Relaxed structures from a DFT study of these cases:
- the reaction MgCl* + F* + HCl(g) → MgCl2* + HF(g) at a top Mg atom (originally bonded to 3 O and 3 F) on fluorinated MgO(111), with 13.1 F per nm²
- the reaction MgCl2* → Mg vacancy + MgCl2(g) at a top Mg atom (originally bonded to 3 O and 3 F) on fluorinated MgO(111), with 13.1 F per nm²
- the reaction Mg* + 2 F* → Mg vacancy + MgF2(g) at a top Mg atom (originally bonded to 3 O and 3 F) on fluorinated MgO(111), with 13.1 F per nm²
- the reaction Mg* + 2 F* + 2 HCl(g) → Mg vacancy + MgCl2(g) + 2 HF(g) at a top Mg atom (originally bonded to 3 O and 3 F) on fluorinated MgO(111), with 13.1 F per nm²
- the reaction MgCl* + F* + SiCl4(g) → MgCl2* + SiFCl3(g) at a top Mg atom (originally bonded to 3 O and 3 F) on fluorinated MgO(111), with 13.1 F per nm²
- the reaction Mg* + 2 F* + 2 SiCl4(g) → Mg vacancy + MgCl2(g) + 2 SiFCl3(g) at a top Mg atom (originally bonded to 3 O and 3 F) on fluorinated MgO(111), with 13.1 F per nm²
- a top Mg atom (originally bonded to 3 O and 3 F) carrying 1 Cl (the surface has 1 F fewer) on fluorinated MgO(111), with 13.1 F per nm²
- a top Mg atom (originally bonded to 3 O and 3 F) carrying 2 Cl (the surface has 2 F fewer) on fluorinated MgO(111), with 13.1 F per nm²

They can include metastable forms and reference structures, such as a clean host or a free molecule. Learned potentials proposed many of the starting structures, and made any amorphous part.

A slab (Cl2F30Mg48O32), relaxed in r2SCAN+rVV10 with the first 32 atoms held:
112
Lattice="11.8655 0 0 -5.9328 10.2758 0 0 0 27.5" pbc="T T F"
F -0.003 1.714 6
F 2.963 1.714 6
F 5.93 1.714 6
F 8.896 1.714 6
F -1.486 4.283 6
F 1.48 4.283 6
F 4.447 4.283 6
F 7.413 4.283 6
F -2.969 6.852 6
F -0.003 6.852 6
F 2.963 6.852 6
F 5.93 6.852 6
F -4.452 9.421 6
F -1.486 9.421 6
F 1.48 9.421 6
F 4.447 9.421 6
Mg 2.963 0.002 6.96
Mg 5.93 0.002 6.96
Mg 8.896 0.002 6.96
Mg 11.863 0.002 6.96
Mg 1.48 2.571 6.96
Mg 4.447 2.571 6.96
Mg 7.413 2.571 6.96
Mg 10.379 2.571 6.96
Mg -0.003 5.14 6.96
Mg 2.963 5.14 6.96
Mg 5.93 5.14 6.96
Mg 8.896 5.14 6.96
Mg -1.486 7.708 6.96
Mg 1.48 7.708 6.96
Mg 4.447 7.708 6.96
Mg 7.413 7.708 6.96
O 1.48 0.858 8.17
O 4.448 0.863 8.174
O 7.412 0.858 8.17
O 10.379 0.858 8.169
O -0.003 3.428 8.17
O 2.966 3.429 8.182
O 5.928 3.433 8.188
O 8.894 3.428 8.171
O -1.487 5.996 8.17
O 1.485 5.994 8.177
O 4.449 5.995 8.193
O 7.407 5.994 8.188
O -2.973 8.562 8.174
O -0.003 8.564 8.168
O 2.968 8.561 8.177
O 5.929 8.562 8.182
Mg -0.004 1.715 9.372
Mg 2.967 1.712 9.383
Mg 5.929 1.713 9.391
Mg 8.893 1.713 9.375
Mg -1.487 4.287 9.375
Mg 1.479 4.284 9.384
Mg 4.447 4.284 9.415
Mg 7.413 4.283 9.395
Mg -2.969 6.853 9.391
Mg -0.002 6.855 9.382
Mg 2.964 6.852 9.398
Mg 5.93 6.852 9.414
Mg -4.448 9.42 9.383
Mg -1.486 9.421 9.387
Mg 1.478 9.418 9.382
Mg 4.446 9.422 9.384
O -0.006 0.01 10.58
O 2.966 0 10.577
O 5.93 -0.001 10.585
O 8.896 0.002 10.581
O 1.472 2.569 10.58
O 4.447 2.582 10.625
O 7.416 2.568 10.588
O 10.378 2.572 10.579
O -2.966 5.138 10.588
O -0.004 5.14 10.581
O 2.971 5.13 10.632
O -1.484 7.709 10.585
O 1.481 7.708 10.586
O 4.459 7.707 10.632
O 7.404 7.702 10.625
O 5.916 5.147 10.675
Mg 7.425 0.845 11.801
Mg 1.47 0.864 11.785
Mg 4.446 0.853 11.823
Mg 10.373 0.875 11.795
Mg -0.021 3.423 11.796
Mg 2.909 3.39 11.817
Mg 5.968 3.396 11.845
Mg 8.915 3.416 11.798
Mg -1.468 5.993 11.8
Mg 1.467 5.992 11.819
Mg 7.459 5.977 11.845
Mg -2.966 8.567 11.823
Mg -0.002 8.565 11.809
Mg 2.96 8.578 11.819
Mg 5.935 8.63 11.817
Mg 4.412 6.016 11.862
F -0.01 1.719 12.752
F 2.93 1.663 12.755
F 5.96 1.659 12.766
F 8.898 1.713 12.759
F 7.477 4.247 12.772
F -1.484 4.282 12.759
F 1.419 4.277 12.758
F -2.907 6.853 12.766
F -0.005 6.856 12.766
F 2.903 6.887 12.775
F -1.479 9.417 12.769
F 1.476 9.421 12.766
F -4.424 9.475 12.755
F 4.423 9.477 12.758
Cl 4.392 4.188 13.492
Cl 5.985 6.947 13.492
